Computed values

At the DFT-PBEsol level, zincite (ZnO) shows a median energy of the optical transitions of 6.263 eV.

At the DFT-PBEsol level, VScLaAsO8 (space group I-4m2, no. 119) shows a median energy of the optical transitions of 7.469 eV and an energy of mixing from Sc2VAsO8 and La2VAsO8 in the I-4m2 structure of 43.59 meV/atom.

According to HSE12, Cs2Sr4BiSbO10 (space group C2/m) has a median energy of the optical transitions of 10.81 eV.

According to GW (G0W0@r2SCAN), Mo2ZrO8 (space group C2/m, no. 12) has a median energy of the optical transitions of 8.299 eV.

According to DFT (r2SCAN), Na15Rb2CsAs6 (space group P31m, no. 157) has a median energy of the optical transitions of 2.901 eV and an energy of mixing from RbNa5As2 and CsNa5As2 in the P3m1 structure of 1.820 meV/atom.

At the DFT-PBEsol level, NbTlNa2O4 (space group I-42m, no. 121) shows a median energy of the optical transitions of 6.798 eV.

At the PBE0 level, Al6As5N (space group P31m, no. 157) shows a median energy of the optical transitions of 5.947 eV.

At the hybrid DFT (HSE06) level, HgAgCuSiSe2Te2 (space group Aem2, no. 39) shows a median energy of the optical transitions of 4.445 eV.

According to DFT (r2SCAN), TiAg2K2S4 (space group P1, no. 1) has a median energy of the optical transitions of 4.818 eV.

At the hybrid DFT (HSE06) level, Sn2Al2AgLiSe8 (space group Imm2, no. 44) shows a median energy of the optical transitions of 5.351 eV.

According to hybrid DFT (HSE06), SnPbGe4Si10 (space group Amm2) has a median energy of the optical transitions of 4.259 eV and an energy of mixing from SnGe2Si5 and PbGe2Si5 in the I-42m structure of 0.338 meV/atom.

According to DFT (LDA), CdCu2GeSe2S2 (space group Fmm2, no. 42) has a median energy of the optical transitions of 3.041 eV and an energy of mixing from Cu2CdGeSe4 and Cu2CdGeS4 in the I-42m structure of 6.759 meV/atom.

At the r2SCANh level, InAl2Ga2Sb5 (space group Imm2) shows a median energy of the optical transitions of 4.039 eV.

According to DFT (r2SCAN), CuSrBaSb (space group F-43m, no. 216) has a median energy of the optical transitions of 1.028 eV.

According to DFT-PBEsol, ordered ZnS0.25Se0.75 (space group Cm, no. 8) has a median energy of the optical transitions of 5.486 eV.

At the HSEsol level, InZnAgS3 (space group P1, no. 1) shows a median energy of the optical transitions of 6.635 eV.

At the DD-r2SCANH level, B2CS (space group I-42d, no. 122) shows a median energy of the optical transitions of 8.500 eV.

At the B3LYP level, ordered GeMgS1.5Te0.5 (space group Cm, no. 8) shows a median energy of the optical transitions of 4.688 eV.

According to DFT-PBEsol, Pb_Ge in ordered Ge1.5Si1.5N4 (space group P-6, no. 174) (1/6 substitution) has a median energy of the optical transitions of 8.244 eV.

At the OFR2 level, Mg3SnSSe3 (space group Cm) shows a median energy of the optical transitions of 4.381 eV.

At the TASK level, In substituting for Ga (site 3 of 3) in Ga5AlN5As (space group P3) (20% In) shows a median energy of the optical transitions of 7.415 eV.

At the ωB97X level, Mg4Se3O (space group Pm-3m, no. 221) shows a median energy of the optical transitions of 12.10 eV.

According to r2SCAN0, CaH4O2Br2 (space group C2/m) has a median energy of the optical transitions of 11.30 eV.

At the DFT (r2SCAN) level, NbScO4 (space group Pnc2, no. 30) shows a median energy of the optical transitions of 7.359 eV.

At the r2SCANh level, ordered PbMg0.5Cd0.5SnSe3 (space group C2, no. 5) shows a median energy of the optical transitions of 3.365 eV.

At the rev-vdW-DF2 level, GaInTe3 (space group Cmc21, no. 36) shows a median energy of the optical transitions of 2.589 eV.

At the DFT (r2SCAN) level, AgCuSr2Ba2Sb2 (space group P-4m2, no. 115) shows a median energy of the optical transitions of 0.980 eV and an energy of mixing from BaSrAgSb and BaSrCuSb in the F-43m structure of 0.565 meV/atom.

At the N12 level, a neutral Al-on-Ga antisite in InGa2Al5N8 (space group C222) (32-atom cell) shows a median energy of the optical transitions of 7.771 eV.

At the DFT-PBEsol level, Ca3SeC3 (space group P-6m2) shows a median energy of the optical transitions of 4.902 eV.

At the hybrid DFT (HSE06) level, CsNa2AgO2 (space group Fmmm) shows a median energy of the optical transitions of 7.010 eV.

According to DFT (r2SCAN), Zn_Mg in PtMgO3 (space group R3c, no. 161) (1/8 substitution) has a median energy of the optical transitions of 4.048 eV.

According to DD-r2SCANH, LiCsGeF6 (space group C2, no. 5) has a median energy of the optical transitions of 20.60 eV.